Calculated properties

hybrid DFT (HSE06) predicts that an O vacancy with added H near the interface of orthorhombic Hf0.5Zr0.5O2(100) on amorphous SiO2 (3.0 Å into the orthorhombic Hf0.5Zr0.5O2 from interface 1) (remark: one site in one model; this method missed its lab check) has a Fermi contact coupling of 91Zr at the atom carrying the most spin, charge state 0 of 85.2 MHz.
hybrid DFT (HSE06) gives V_O near the a-ZrO2/a-Al2O3 interface (distance to interface 1 = 0.1 Å, in a-Al2O3, nearest neighbors 2 × Al, 1 × Zr) (remark: one site in one model; this method missed its lab check) a Fermi contact coupling of 91Zr at the atom carrying the most spin, charge state -1 of -50.5 MHz.